First-principles data

crystal; symmetry; functional; atomic volume [Å³/atom]
monoclinic IrPdNi2Si4; Pm; PET-OMat-S (machine-learned potential); 14